First-principles data

Formula & Symmetry & System & Method & Total spin magnetic moment of the cell [μ_B] & Largest local spin magnetic moment μ$_{spin}$ [μ_B] \\
\hline
rhombohedral CoMgLi$_{2}$F$_{6}$ & R3, no. 146 & neutral lithium monovacancy ($\mathrm{V_{Li}}$) (3-fold site), 40 atoms/cell & DFT (PBEsol) & 13 & 2.796 \\
orthorhombic CdCu$_{2}$SiS$_{4}$ & Pmn2$_{1}$, no. 31 & substitutional selenium on the copper site ($\mathrm{Se_{Cu}}$), 1 out of 8 & DFT (r2SCAN) & 0.996 & 0.210 \\